DFT results

With r2SCAN+rVV10 with HSE06 band edges, we obtain for a molybdenum-for-niobium substitution (MoNb) in cubic Au₃NbTe₄ in P4̄3m (under the most favorable growth conditions for the defect) a formation energy with Fermi level at valence band top (charge +1) of 0.70 eV, a formation energy with Fermi level at valence band top (charge 0) of 1.43 eV, a formation energy with Fermi level at valence band top (charge -1) of 2.54 eV and a formation energy with Fermi level at valence band top (charge -2) of 4.30 eV.